Simulation summary

DFT-r2SCAN run on SrCaMg4Pt2 in Pm finished: calculated bandgap energy = 0.00 eV